* ZnLiCsO2 [I-4m2]: the RPA on the volume (on PBEsol's orbitals) RPA equilibrium volume 15.24 Å³/atom